DFT results

Q: What does HSE06 ΔSCF on r²SCAN+rVV10 geometries give for a surface Si atom (bonded to 3 Si, and to Ta of the adsorbate; 0.2 Å below the adsorbate-free surface's top heavy atom) beside reacted Ta(NMe2)5 (split into C6H18N3Ta (on Si) and 2 × C2H6N (on Si)) on bare Si(100) in the p(2×2) buckled-dimer reconstruction (adsorbate coverage of 0.85 per nm²) (remark: its lab check passed, but had no case like this; other products may be lower)?
A: The core-level Si 2p3/2 binding energy (from the vacuum level of the adsorbate-free surface, calibrated to one measured line) is 104.37 eV and the core-level Si 2p3/2 binding-energy shift (relative to the substrate's own line) is 0.08 eV.

Task: estimate the PBEsol ΔSCF on r²SCAN+rVV10 geometries result for a surface Si atom (bonded to 4 O, and to O of the adsorbate; 1.5 Å below the adsorbate-free surface's top heavy atom) beside intact adsorbed EtOH on dried amorphous SiO2 substrate with exposed, strained silicon sites and 1.4 × 10¹⁴ free OH groups per cm² (adsorbate coverage of 0.69 per nm²) (remark: its lab check passed, but had no case like this; one small patch, and a learned potential made the glass; the surface is metastable, as it has a lower form).
Answer: core-level Si 2p3/2 binding energy (from the vacuum level of the adsorbate-free surface, calibrated to one measured line) 109.30 eV and core-level Si 2p3/2 binding-energy shift (relative to the substrate's own line) 0.73 eV